HSE06 on r2SCAN geometries predicts that BP (F-43m) at 3.12% C occupancy of the P site (1.3×10²¹ C atoms per cm³) (neutral dopants on a regular lattice, r2SCAN cell of the dopant-free crystal, SOC off) (remark: not checked against measurements) has a doped-to-undoped band velocity ratio at the Fermi surface, corrected for supercell band folding of 1, a spectral weight retained by the unfolded band at E_F of 98 %, a C-derived fraction of the band at the Fermi level E_F of 2.3 % and a projected weight of the undoped band on the atom to be replaced, at the Fermi surface of 1.8 %.
LAK on r2SCAN geometries gives P63mc GaN containing 1.2×10²¹ cm⁻³ of B_Ga substitutional defects (2.78% of Ga sites) (neutral dopants on a regular lattice, r2SCAN cell of the dopant-free crystal, SOC off) (remark: not checked against measurements) a CB velocity ratio (doped/undoped, corrected for zone folding, at the E_F expected for 1 e⁻ per dopant) of 0.97, a conduction-band spectral weight after unfolding, at the energy one electron per impurity atom would reach of 95 %, a contribution of boron orbitals to the conduction band at the hypothetical Fermi surface for one electron per dopant of 1.0 % and a host CB weight on the substitution site before doping (at E_F for one electron per dopant) of 1.0 %.
LAK on r2SCAN geometries gives F-43m BAs containing 5.7×10²⁰ cm⁻³ of Te_As defects (1.56% of As sites) (neutral dopants on a regular lattice, r2SCAN cell of the dopant-free crystal, SOC off) (remark: not checked against measurements) a doped-to-undoped band velocity ratio at the Fermi surface, corrected for supercell band folding of 0.99, a spectral weight retained by the unfolded band at E_F of 94 %, a Te-derived fraction of the band at the Fermi level E_F of 5.5 % and a projected weight of the undoped band on the atom to be replaced, at the Fermi surface of 0.9 %.
HSE06 on r2SCAN geometries gives F-43m InSb containing 9.0×10²⁰ cm⁻³ of Be_In defects (6.25% of In sites) (neutral dopants in a periodic supercell, lattice constants fixed at the undoped r2SCAN+rVV10 values, without SOC) (remark: not checked against measurements) a doped-to-undoped band velocity ratio at the Fermi surface, corrected for supercell band folding of 0.98, a spectral weight retained by the unfolded band at E_F of 97 %, a Be-derived fraction of the band at the Fermi level E_F of 0.8 % and a projected weight of the undoped band on the atom to be replaced, at the Fermi surface of 1.3 %.